Calculated properties

In3AsSb2 in No. 22; SOGGA (remark: doubtful: it includes the strain energy of another functional's geometry); formation energy 0.01 eV per atom
Cu3Au-type MnNi3; HSE06 (remark: doubtful: it includes the strain energy of another functional's geometry); formation energy -0.21 eV per atom
Ba2Ca4SeTe5 in No. 12; PBEsol; formation energy -1.71 eV per atom
HfTiGe in No. 125, 2 + 2 superlattice; PBEsol; formation energy -0.64 eV per atom